Computed values

amorphous oxide with a metal composition of In:Ga:Zn = 3:1:1, O atom (bonded to 1 In and 2 Zn; 3.20 Å from the defect) at interstitial H (charge +1; as a hydroxyl; nearest metals In at 2.6 Å, In at 2.7 Å, In at 2.8 Å, Ga at 2.8 Å and In at 3.0 Å) by LAK on r2SCAN geometries (remark: such values missed their lab check; a learned potential made the glass; the sign means little, as η is near 1) → quadrupole coupling C_Q of ¹⁷O 4.13 MHz